PBEsol gives an ultrathin sheet of 2H-MoTe$_2$ (2 layers thick) a VBM depth below vacuum of 4.9 eV. Measurements on MoTe2 (P63/mmc) find an ionisation energy of 4.9 eV ((0001) face, photoemission).
PBE gives a neutral Al vacancy in RuNiAl2 (space group P4/mmm) (32-atom cell, from the pure elements) (remark: doubtful: it includes the strain energy of another functional's geometry) a defect formation enthalpy ΔH$_f$ of 3.4 eV.
RPBE gives the (11$\bar{2}$0) face of rhombohedral aluminum oxide Al$_2$O$_3$ (space group R$\bar{3}$, #148) (4.8 Å thick) (remark: doubtful: it includes the strain energy of another functional's geometry) a surface energy per unit area of 1.1 J/m2. In the lab, Al2O3 (phase not stated) shows a mean surface energy of 0.905 J/m² (polycrystal).
PBEsol gives a S-on-Sb substitution (next to 6 Au and 3 Ca) in hexagonal Au$_3$Ca$_3$PSb$_2$ (space group P$\bar{6}$, #174) (8.33% S doping) a density of states within about 0.4 eV of the Fermi energy of 0.151 states/eV per atom.